Within PBE, Y₂TaNbO₈ (P2) (uniaxial strain ∥ [010]: -1.5%) is found to have a computed energy band gap of 3.55 eV.
Within LDA, a sheet of WReO₆ (ε_biax = +4.8% in plane) (remark: doubtful) is found to have a DOS near E_F (about ±0.2 eV) of 0.290 states/eV per atom.
As measured, WS2 (hexagonal, P63/mmc) has a density of 7.6 g/cm³ (298 K). WS₂ (P-3m1) was studied in PBE+D3(BJ), where its volumetric mass density equals 7.962 g cm⁻³, its nearest-neighbor distance averaged over all atoms equals 2.420 Å, its lattice constant a equals 3.186 Å, its length of lattice vector c equals 5.883 Å and its smallest separation between any tungsten atom and another atom equals 2.420 Å.
CsNaCoO2 (Cccm) was studied in PBE+U, where its lattice constant a equals 9.811 Å, its cell parameter along the b axis equals 10.36 Å and its length of lattice vector c equals 6.761 Å.
NiIn₂ (Fm-3m) was studied in AM05, where its K_0 equals 90 GPa.
Within PBE+U, BaMn2P2O8 (P-3) is found to have a cell volume per atom of 16.5 Å^3/atom.
Within HSE06, Pb4SnSe5 (I4/mmm) (+3% biaxial strain in the (001) plane) is found to have a computed direct band gap of 0.496 eV.
Within SevenNet-l3i5 (machine-learned potential), BaMgHfTiO₆ (Pmmm) (remark: without LO-TO splitting) is found to have a highest phonon wavenumber at q = 0 (without LO–TO splitting) of 796 1/cm.
WP (P-6m2) (-1% uniaxial strain along [11-20]) was studied in rVV10, where its DOS near E_F (about ±0.2 eV) equals 0.409 states/eV per atom, its mean Fermi speed equals 6.425 10⁵ m/s, its energy difference ΔE with respect to the unstrained lattice equals 1.295 meV atom⁻¹ and its stress along the uniaxial loading direction (positive for tension) equals -2.780 GPa.
Within optB86b-vdW, PdNiGe₂ (Pmn2₁) (biaxially strained by -1.6% in the (010) plane) is found to have a cell volume per atom of 14.9 Å^3/atom.
SiIn (P6₃mc) was studied in PBE, where its cell volume per atom equals 27.4 Å^3/atom.
Within LDA, Mg4Ni3 (C2/m) is found to have a DOS near E_F (about ±0.2 eV) of 0.607 states/eV per atom.
Mg₂Cd₂SSeTe₂ (Pmm2) (biaxially strained by +1% in the (001) plane) was studied in PBEsol, where its computed direct band gap equals 1.064 eV.
Nb₂MoWFe₈ (P3m1) was studied in PET-OMat-S (machine-learned potential), where its K_0 equals 156 GPa.
Within LDA, sphalerite-type CdSe (uniaxial strain ∥ [110]: +0.5%) is found to have an energy difference ΔE with respect to the unstrained lattice of 0.101 meV atom⁻¹ and a stress along the uniaxial loading direction (positive for tension) of 0.241 GPa.
K₂CrF₅ (C2/m) was studied in r2SCAN, where its largest local magnetic moment (spin contribution) equals 2.850 μB.
Si2CGe (Cm) was studied in rVV10, where its smallest first-neighbour distance of silicon equals 1.782 Å and its first-shell Si bond distance (max.) equals 2.507 Å.
cubic Li₃Bi was studied in revPBE (remark: without LO-TO splitting), where its highest phonon wavenumber at q = 0 (without LO–TO splitting) equals 301 1/cm.
Within PBE, InAl₂N₃ (Cm) (biaxially strained by +2.4% in the (010) plane) is found to have an energy difference ΔE with respect to the unstrained lattice of 14.41 meV atom⁻¹ and a mean in-plane stress σ_∥ (positive = tensile) of 7.854 GPa.
Within LDA, Sr2MoCrO6 (P4/mmm) (+1% biaxial strain in the (001) plane) (remark: not the ground state) is found to have a lattice constant a of 3.908 Å, a length of lattice vector c of 7.585 Å, a volumetric mass density of 6.010 g cm⁻³, a nearest-neighbor distance averaged over all atoms of 2.059 Å, a smallest first-neighbour distance of molybdenum of 1.913 Å and a first-shell Mo bond distance (max.) of 1.954 Å.
Sn₂GeSiO₈ (I-4) was studied in r2SCAN, where its computed direct band gap equals 2.290 eV.
LiCrAsI (P3m1) was studied in MACE-MPA-0 (machine-learned potential), where its Hill shear modulus equals 15.36 GPa, its Hill-averaged Young's modulus equals 40.14 GPa, its stiffness matrix element C11 equals 61.69 GPa, its stiffness matrix element C12 equals 24.83 GPa, its stiffness matrix element C13 equals 20.11 GPa and its stiffness matrix element C33 equals 58.97 GPa.
Within PBE, a sheet of TiZrPTe2 (+4.8% uniaxial strain in its plane, at right angles to a shortest lattice vector) is found to have a DOS near E_F (about ±0.2 eV) of 0.461 states/eV per atom, an energy difference ΔE with respect to the unstrained lattice of 17.20 meV atom⁻¹ and a uniaxial membrane stress (negative in compression) of 4.671 N/m.
Within GW (G0W0@PBE), alpha-NaOH (input structure: Cmcm, No. 63) is found to have a computed energy band gap of 5.62 eV.